DFT results

Within r²SCAN, V₈Ir (R3̄) (non-spin-polarized) is found to have a cell volume per atom of 13.2 Å^3/atom.